Simulation summary

crystal & symmetry & system & functional & remark & result \\
\hline
nitrided SiO2 on the polar faces of 4H-SiC & - & C atom (bonded to 3 Si at 1.83 to 1.85 Å and 1 Al at 1.91 Å; bonded to the added Al; 4.0 Å into the 4H-SiC from the interface at the Si face (0001) of 4H-SiC) at Al on Si's site with added H (charge 0; 1.5 Å into the 4H-SiC from the interface at the Si face (0001) of 4H-SiC) in a stack & HSE06 ΔSCF & atoms' shifts narrowly missed their lab check; one small model of the interface & ΔE$_B$(C 1s) relative to the same atom in the defect-free system -0.51 eV \\
ZrO$_2$:(La,Nb) in the polar Pca2₁ phase, on 6.25% and 6.25% of cation sites respectively & - & (001) film with ε$_{xx}$ = ε$_{yy}$ = +2% in the film plane, one Zr$_{28}$La$_2$Nb$_2$O$_{64}$ SQS supercell, homogeneous reversal, former spacer layers carrying the polarization afterwards and former polar layers acting as spacers & DFT-LDA & not checked against measurements & E$_{reversed}$ − E$_{initial}$ (dopants fixed in place) -3.2 meV per formula unit; P$_s$ = ΔP/2 along the c axis 47.5 μC/cm² \\
O$_3$ on GaN(10$\bar{1}$0) capped by one F per surface Ga and one H per surface N & - & molecular adsorption, coverage 1.01 nm⁻² & r2SCAN+rVV10 & - & net atoms-in-molecules (Bader) charge on the adsorbate 0.00 e; adsorption-induced change in vacuum level, ΔE$_{vac}$ -0.35 eV \\
alpha-quartz O$_2$Si & P3$_2$21, trigonal & (Hf$_{\mathrm{Si}}$ + Na$_{\mathrm{i}}$) complex, 0 charge state, S = 1/2, symmetry close to C1 & r2SCAN on HSE06 geometries & this charge is never the stable one & total spin population on the Hf atoms 0.56 electrons; total spin population on the Na atoms 0.01 electrons; total spin population on the O atoms 0.40 electrons; total spin population on the Si atoms 0.04 electrons \\
amorphous In-Ga-O with In:Ga = 1:5 & - & O atom (bonded to 1 In and 2 Ga; 2.90 Å from the defect) at interstitial H (charge +1; as a hydroxyl; nearest metals Ga at 2.4 Å, Ga at 2.6 Å, Ga at 2.9 Å, Ga at 2.9 Å and In at 3.1 Å) & r²SCAN & not checked against measurements; a learned potential made the glass; includes a lasting rearrangement of the glass; without the cell's charged background, about 0.2 eV higher per unit of positive charge; with the core hole its sign may differ & initial-state O 1s core-level binding energy shift relative to the O average in the defect-free film -0.01 eV; change in the atom's initial-state O 1s binding energy on introducing the defect 0.03 eV \\
single Al atom adsorbed on the Au(111) surface at a biaxial tensile strain of 1.5% & - & - & r2SCAN+rVV10 & the adatom is metastable, as it's lower once it enters or rearranges the surface & nearest-neighbour distance to Au at the preferred adsorption site 2.43 Å; height above the topmost atom of the clean surface at the most stable adsorption site 1.47 Å; Bader charge at the preferred adsorption site 1.49 e; adatom local spin magnetic moment, magnitude, by Hirshfeld analysis at the energetically most favorable site 0.00 μB \\
solution equilibrium [Ru(H$_2$O)$_6$]^3+ + C$_6$H$_{18}$N$_4$ <=> [Ru(C$_6$H$_{18}$N$_4$)(H$_2$O)$_2$]^3+ + 4 H$_2$O with water as the solvent & - & ligand, in any protonation state: triethylenetetramine & r2SCAN-D4/SMD//B3LYP-D4 with 12 explicit outer waters & the same calculation in ωB97M-V/SMD missed its lab check; the method's mean absolute error on like measurements is 2.9 log units & log K for binding at 25 °C 37.6 \\
NiSi$_2$ & Fm$\bar{3}$m, cubic & Bi$_{\mathrm{Ni}}$ & RPBE on r2SCAN geometries & not checked against measurements & Bi impurity formation energy, referenced to bulk Bi and bulk Ni 6.46 eV \\